Calculated properties

(010)-oriented GeSiS$_{3}$ surface [P2$_{1}$/c, monoclinic], S-terminated, with Ge beneath by r2SCAN+rVV10 -> γ$_{surf}$ 0.27 J/m²
(110)-oriented FeCr$_{2}$Se$_{4}$ surface [C2/m, monoclinic], terminated by half a layer of Fe, with Se beneath by r2SCAN -> γ$_{surf}$ 0.77 J/m²
lautite (CuAsS) [Pnma, orthorhombic], (201) surface, Cu-terminated, with As beneath by r2SCAN -> γ$_{surf}$ 0.46 J/m²
(021)-oriented LuBiO$_{4}$ surface [C2/c, monoclinic], terminated by half a layer of O, with half a layer of O and O beneath by r2SCAN -> γ$_{surf}$ 0.90 J/m²
(10$\bar{1}$0)-oriented SrBi$_{2}$O$_{6}$ surface [P6$_{3}$/mcm, hexagonal], terminated by half a layer of SrO$_{2}$, with Bi beneath by r2SCAN -> γ$_{surf}$ 1.02 J/m²
Fe7C3 [P63mc], (10-10) surface, ending in Fe over 2 Fe by r2SCAN -> γ$_{surf}$ 2.20 J/m²
(112)-oriented scheelite LuNbO$_{4}$ surface, O-terminated, with 2 O beneath by r2SCAN -> γ$_{surf}$ 1.20 J/m²
(100)-oriented Sc$_{3}$Cu$_{4}$Ge$_{4}$ surface [Immm, orthorhombic], Sc$_{3}$Cu$_{4}$Ge$_{4}$-terminated, with Sc$_{3}$Cu$_{4}$Ge$_{4}$ beneath by r2SCAN -> γ$_{surf}$ 1.76 J/m²
(110)-oriented A15 Cr$_{3}$Ge surface, terminated by half a layer of Ge, with Cr beneath by r2SCAN -> γ$_{surf}$ 1.69 J/m²
HoNiB4 [I4/mmm], (111) surface, ending in 3 B over 4 B by r2SCAN -> γ$_{surf}$ 2.00 J/m²
10H-ZnS [P63mc], (21-30) surface, ending in Zn3S3 over Zn4S4 by r2SCAN -> γ$_{surf}$ 0.65 J/m²
(100)-oriented SrCl$_{2}$·2H$_{2}$O surface [C2/c, monoclinic], H-terminated, with Cl beneath by r2SCAN+rVV10 -> γ$_{surf}$ 0.31 J/m²
(010)-oriented olivine-type Mg$_{2}$SnSe$_{4}$ surface, terminated by half a layer of MgSe$_{2}$, with MgSnSe$_{2}$ beneath by r2SCAN+rVV10 -> γ$_{surf}$ 0.69 J/m²
(112)-oriented BaZn$_{2}$Sn$_{2}$ surface [P4/nmm, tetragonal], ZnSn-terminated, with Ba$_{2}$Zn$_{2}$Sn$_{2}$ beneath by r2SCAN -> γ$_{surf}$ 0.59 J/m²
D019 Fe3Ge [P63/mmc], (10-11) surface, ending in 2 Fe over FeGe by r2SCAN -> γ$_{surf}$ 1.91 J/m²
(111)-oriented Cr$_{3}$Ga surface [Pm$\bar{3}$n, cubic], terminated by half a layer of Ga, with 3 Cr beneath by r2SCAN -> γ$_{surf}$ 1.83 J/m²
Cs4TlSbCl12 [I41/amd], (101) surface, ending in half a plane of Cs2Cl2 over TlCl4 by r2SCAN+rVV10 -> γ$_{surf}$ 0.31 J/m²
(100)-oriented BaNi(SO$_{4}$)$_{2}$ surface [C2/m, monoclinic], O-terminated, with O and S beneath by r2SCAN+U -> γ$_{surf}$ 0.45 J/m²
(01$\bar{1}$2)-oriented LaFeN$_{2}$ surface [P3$_{1}$21, trigonal], N-terminated, with N and FeN beneath by r2SCAN -> γ$_{surf}$ 1.34 J/m²
(110)-oriented antiperovskite Ca$_{3}$GeN surface, terminated by half a layer of Ca, with CaGeN beneath by r2SCAN -> γ$_{surf}$ 0.90 J/m²
(20$\bar{1}$)-oriented Sr$_{2}$Ru$_{2}$Ge$_{2}$N surface [C2/m, monoclinic], terminated by half a layer of N, with Sr beneath by r2SCAN -> γ$_{surf}$ 1.22 J/m²
(001)-oriented C$_{10}$H$_{8}$Br$_{4}$CdN$_{2}$ surface [P2$_{1}$/c, monoclinic], H-terminated, with H beneath by r2SCAN+rVV10 -> γ$_{surf}$ 0.15 J/m²
(0001)-oriented ErAl$_{2}$Ge$_{2}$ surface [P$\bar{3}$m1, trigonal], Al-terminated, with Ge beneath by r2SCAN -> γ$_{surf}$ 0.83 J/m²
(100)-oriented Bi$_{2}$InS$_{4}$ surface [Pbam, orthorhombic], Bi-terminated, with S, S and In beneath by r2SCAN -> γ$_{surf}$ 0.30 J/m²
(0001)-oriented Pt$_{2}$Te$_{3}$ surface [R$\bar{3}$m, rhombohedral], Te-terminated, with Pt, Te and Te beneath by r2SCAN+rVV10 -> γ$_{surf}$ 0.25 J/m²
(131)-oriented Ag$_{2}$Zr(SeO$_{3}$)$_{2}$F$_{2}$ surface [Cmce, orthorhombic], F-terminated, with SeO$_{2}$ beneath by r2SCAN -> γ$_{surf}$ 0.49 J/m²
(0001)-oriented SrRu$_{2}$O$_{6}$ surface [P6$_{3}$/mcm, hexagonal], terminated by half a layer of Sr, with 3 O beneath by r2SCAN -> γ$_{surf}$ 0.87 J/m²
(112)-oriented Pd$_{3}$S surface [Cmcm, orthorhombic], Pd-terminated, with S, Pd and 2 Pd beneath by r2SCAN -> γ$_{surf}$ 1.02 J/m²
(10$\bar{1}$)-oriented Ba$_{2}$SnS$_{4}$ surface [P2$_{1}$/c, monoclinic], terminated by 2 S, with S beneath by r2SCAN+rVV10 -> γ$_{surf}$ 0.48 J/m²
(100)-oriented sulvanite-type Cu$_{3}$VSe$_{4}$ surface, terminated by half a layer of Cu, with 2 Se beneath by r2SCAN -> γ$_{surf}$ 0.49 J/m²
(010)-oriented BaAl$_{2}$Si$_{2}$ surface [Cmcm, orthorhombic], Ba-terminated, with 2 Al beneath by r2SCAN -> γ$_{surf}$ 0.82 J/m²
(100)-oriented MnFe$_{2}$Ge$_{2}$ surface [Pmma, orthorhombic], terminated by half a layer of MnFe, with FeGe$_{2}$ beneath by r2SCAN -> γ$_{surf}$ 1.61 J/m²